WZ gallium(III) arsenide, +3% biaxial strain in the (11-20) plane
functional: HSE06
lowest Γ-point phonon frequency excluding acoustic modes (imaginary reported as negative): 64.47 1/cm

Sn6S5Se [P-3m1]
functional: MACE-MPA-0 (machine-learned potential)
lowest Γ-point phonon frequency excluding acoustic modes (imaginary reported as negative): -30.81 1/cm

NiCo2Sn2 [P3m1]
functional: PBEsol
lowest Γ-point phonon frequency excluding acoustic modes (imaginary reported as negative): 80.68 1/cm
basal-plane ρ_e-ph at 300 K: 14.31 micro-ohm cm
c-axis resistivity due to electron-phonon scattering at 300 K: 32.03 micro-ohm cm
λ_e-ph: 0.194
electronic mean free path at T = 300 K: 7.571 nm

Zn3Hg4CdTe8 [P3m1]
functional: PET-OMat-S (machine-learned potential)
lowest Γ-point phonon frequency excluding acoustic modes (imaginary reported as negative): 13.53 1/cm
κ_l,avg (300 K): 0.923 W/(m·K)
κ_lat ⊥ c at 300 K: 1.018 W/(m·K)
phonon thermal conductivity along the c-axis at 300 K: 0.731 W/(m·K)
orientation-averaged phonon thermal conductivity at 300 K for isotopically pure material: 0.931 W/(m·K)